DFT results

Sc3Mg2Pd3 (space group Immm) by DFT-r2SCAN -> states at the Fermi level 0.52 per eV per atom
monoclinic Y-Au-Ga compound Y₂AuGa₂ (space group C2/m, monoclinic) by DFT-r2SCAN -> states at the Fermi level 0.39 per eV per atom
orthorhombic VAsTe (space group Immm, orthorhombic) by DFT-r2SCAN -> states at the Fermi level 0.31 per eV per atom
ZrFe5Al7 (space group Imm2) by DFT-r2SCAN -> states at the Fermi level 0.42 per eV per atom
Ba2ZnGa3Ge4 (space group P-4m2) by DFT-r2SCAN -> states at the Fermi level 0.22 per eV per atom
L10-ordered GaMn by DFT-r2SCAN -> states at the Fermi level 0.33 per eV per atom
tetragonal Zr-Pd-Pt compound ZrPd₂Pt₅ (space group I4/mmm, tetragonal) by DFT-r2SCAN -> states at the Fermi level 1.07 per eV per atom
hexagonal Hf-Au-Ga compound HfAuGa (space group P-6m2, hexagonal) by DFT-r2SCAN -> states at the Fermi level 0.29 per eV per atom
V4AuGaN2 (space group P-6m2) by DFT-r2SCAN -> states at the Fermi level 0.50 per eV per atom
Y2Pt6ZnB (space group R-3m) by DFT-r2SCAN -> states at the Fermi level 0.34 per eV per atom
tetragonal Ca-Ag-Zn-Ga compound CaAgZnGa₂ (space group I-4m2, tetragonal) by DFT-r2SCAN -> states at the Fermi level 0.40 per eV per atom
rhombohedral PdAlO₂ (palladium aluminum oxide) (space group R-3m, rhombohedral) by DFT-r2SCAN -> states at the Fermi level 0.11 per eV per atom
tetragonal Ti-V-Mn-Fe compound TiVMnFe (space group P4mm, tetragonal) by DFT-r2SCAN -> states at the Fermi level 0.56 per eV per atom
Ti4ZnC2Sb (space group P-6m2) by DFT-r2SCAN -> states at the Fermi level 0.47 per eV per atom
triclinic Hf-Pd-Au compound HfPd₄Au₂ (space group P1, triclinic) by DFT-r2SCAN -> states at the Fermi level 0.29 per eV per atom
CoPdPt2 (space group R-3m) by DFT-r2SCAN -> states at the Fermi level 0.82 per eV per atom